1. V2N (P-31m), platinum in an interstitial position (Pt_{i}): PBEsol on r2SCAN geometries (remark: not checked against measurements) heat of solution of Pt from bulk platinum 4.89 eV